Computed values

We ran r2SCAN+rVV10 on a nanosheet of Pt2S10Sn3 (#12) (N = 2 layers) and found that its E_vac − E_CBM is 4.87 eV.
We ran r2SCAN+rVV10 on a sheet of Sc2CF2 (P-3m1) (4 layers) and found that its E_vac − E_CBM is 3.87 eV.
We ran MS0 on a nanosheet of AtNTh (#129) (N = 2 layers) and found that its E_vac − E_CBM is 2.84 eV.
When a BaCs2S4Sn2(010) slab (#12) (6.2 Å thick film) is calculated with LDA, the E_vac − E_CBM is 2.79 eV.
We ran r2SCAN on a Ba2PSbSn(010) slab (#11) (4.6 Å thick film) and found that its E_vac − E_CBM is 3.17 eV.
We ran optB86b-vdW on an O8SiSrV2(10-10) slab (#147) (9.2 Å thick film) and found that its E_vac − E_CBM is 5.78 eV.
We ran PBEsol on a neutral selenium vacancy (V_Se) (next to 1 Ga and 3 Rh) in a sheet of GaRhSe3 (supercell size: 20 atoms) (remark: doubtful) and found that its E_vac − E_CBM is 4.46 eV.
We ran HSE06 on the (010) surface of CuAlSTe (Cc) (4.0 Å film) and found that its E_vac − E_CBM is 2.86 eV.
We ran HSE06 on a nanosheet of AsS2Sb2 and found that its E_vac − E_CBM is 3.22 eV.
When the (10-10) surface of Ba2MgF6 (P-3m1) (14.9 Å film) is calculated with PBEsol, the E_vac − E_CBM is 0.67 eV.
When a nanosheet of GeS is calculated with HISS (remark: doubtful), the E_vac − E_CBM is 3.81 eV.
When a sheet of Ga6Se5S (Cm) (2 layers) is calculated with rVV10 (remark: doubtful), the E_vac − E_CBM is 4.58 eV.
When the (010) surface of Cs2AgNbS4 (Fddd) (10.6 Å film) is calculated with PBEsol, the E_vac − E_CBM is 3.25 eV.
We ran r2SCAN on a (001) surface slab of Mg2O3Zn (roughly 13 Å in thickness, corresponding to a {100} face of the cubic parent) and found that its E_vac − E_CBM is 3.01 eV.
We ran r2SCAN on the (010) surface of Cs2PbSbH (P21/m) (9.3 Å film) and found that its E_vac − E_CBM is 2.45 eV.
We ran HISS on a Bi2Br7Rb(010) slab (#2) (9.1 Å thick film) and found that its E_vac − E_CBM is 3.78 eV.
We ran r2SCAN on a Cd3SSeTe(010) slab (#9) (7.5 Å thick film) and found that its E_vac − E_CBM is 4.04 eV.
We ran r2SCAN+rVV10 on the (100) surface of Pb4SnSe5 (C2/m) (18.6 Å film) and found that its E_vac − E_CBM is 3.90 eV.
We ran r2SCAN on a BeBr3Cs(010) slab (#36) (14.2 Å thick film) (remark: doubtful: the cells may differ in a second way, such as a distortion that only some of them made, so their differences needn't come from the stated change) and found that its E_vac − E_CBM is 1.31 eV.
We ran r2SCAN+SOC on an AsFrZn(11-20) slab (#187) (10.6 Å thick film) and found that its E_vac − E_CBM is 2.13 eV.
We ran HSE06 on an ordered MgS0.5Se0.5(110) slab (#122) (6.1 Å thick film) and found that its E_vac − E_CBM is 2.83 eV.
When a GaO4Ta(100) slab (#12) (12.0 Å thick film) is calculated with HSE06, the E_vac − E_CBM is 2.37 eV.
When the (100) surface of Al5P2AsSb2 (Imm2) (8.2 Å film) is calculated with HISS+SOC, the E_vac − E_CBM is 4.02 eV.
When a (010) surface slab of BeTe2Zn (t_film ≈ 8 Å, surface ∥ parent {11-20}_hex, S replacing the outermost Te) is calculated with PBEsol, the E_vac − E_CBM is 3.26 eV.
When a BiBrSr4Te2(100) slab (#139) (9.9 Å thick film) is calculated with PBEsol, the E_vac − E_CBM is 2.59 eV.
We ran LDA on a Ge2NaO6Sc pyroxene(001) slab (5.3 Å thick film) and found that its E_vac − E_CBM is 3.90 eV.
When a HgSnSr(11-20) slab (#186) (4.9 Å thick film) is calculated with HSE06, the E_vac − E_CBM is 2.86 eV.
When an As2O6Ra(10-11) slab (#162) (13.9 Å thick film) is calculated with HSE06, the E_vac − E_CBM is 2.70 eV.
When an Ag2RaS4Sn(010) slab (#23) (14.5 Å thick film) is calculated with HSE06, the E_vac − E_CBM is 3.92 eV.
We ran HISS on a Hg2O3Zn(100) slab (#36) (5.3 Å thick film) and found that its E_vac − E_CBM is 2.96 eV.
When the (11-20) surface of K2CuIrH6 (P-3m1) (5.6 Å film) is calculated with PBEsol, the E_vac − E_CBM is 1.51 eV.
When a neutral selenium vacancy (V_Se) (next to 1 Al) in a sheet of AlInSe3 (supercell size: 45 atoms) is calculated with r2SCAN+rVV10 (remark: doubtful), the E_vac − E_CBM is 4.57 eV.